r2SCAN meta-GGA gives orthorhombic antiperovskite Sr3SiO a formation enthalpy of -1.5 eV/atom.
r²SCAN+U predicts that Fe2MgCu3O8 (C2/m) has a formation enthalpy of -1.3 eV/atom.
Measurements on Ca(N3)2 (Fddd) find a formation enthalpy of 14 kJ/mol (orthorhombic). B3LYP predicts that calcium diazide (Fddd) has a formation enthalpy of 0.0 eV/atom.
r²SCAN+rVV10 gives ZnCu2GeTeS3 (P1) a formation enthalpy of -0.4 eV/atom.
r2SCAN meta-GGA gives SnPd2Li (Fm-3m) a formation enthalpy of -0.6 eV/atom.
r2SCAN meta-GGA predicts that ZrHf2C2 (R-3m) has a formation enthalpy of -0.9 eV/atom.
r²SCANh predicts that CaLaFeMoO6 (Pc) has a formation enthalpy of -2.7 eV/atom.
r2SCAN meta-GGA predicts that ZnMg4Se5 (Cmc21) has a formation enthalpy of -1.3 eV/atom.
r2SCAN meta-GGA predicts that In2PtCa (Cmcm) has a formation enthalpy of -0.8 eV/atom.
r2SCAN meta-GGA gives In5Fe2Hf4 (P2/m) a formation enthalpy of -0.2 eV/atom.
r2SCAN meta-GGA gives As3O3S (R-3) a formation enthalpy of -0.6 eV/atom.
r2SCAN meta-GGA gives Sn4InAg3Ba2 (P-4m2) a formation enthalpy of -0.4 eV/atom.
r²SCAN+rVV10 predicts that Sr5Sb2O2 (Ima2) has a formation enthalpy of -2.0 eV/atom.
r2SCAN meta-GGA predicts that Cu3Pt4La2 (Cmce) has a formation enthalpy of -0.7 eV/atom.
r²SCAN+rVV10 predicts that Al2Zn3Te6 (C2) has a formation enthalpy of -0.5 eV/atom.
r2SCAN meta-GGA predicts that Zn6Ru (Pm-3) has a formation enthalpy of 0.1 eV/atom.
r2SCAN meta-GGA gives TiGe (Pnma) (no spin) a formation enthalpy of -0.6 eV/atom.
r2SCAN meta-GGA gives RhPrGe (Pnma) a formation enthalpy of -0.9 eV/atom.
r2SCAN meta-GGA predicts that L12 ScIr3 (Pm-3m) has a formation enthalpy of -0.7 eV/atom.
r²SCAN+U gives Ba3Cu2O5 (Immm) a formation enthalpy of -2.1 eV/atom.
Experiment gives CdO (Fm-3m) a formation enthalpy of -258.2 kJ/mol, or -1.338 eV/atom (fcc, 298 K). r2SCAN meta-GGA gives rock-salt cadmium monoxide a formation enthalpy of -1.3 eV/atom.
r2SCAN meta-GGA predicts that Sn2Pd2Nd (P4/nmm) has a formation enthalpy of -0.8 eV/atom.
r2SCAN meta-GGA predicts that Ru3MnTi4 (P4/mmm) has a formation enthalpy of -0.7 eV/atom.
HSE06 hybrid DFT gives Y2CTe (P63/mmc) a formation enthalpy of -1.0 eV/atom.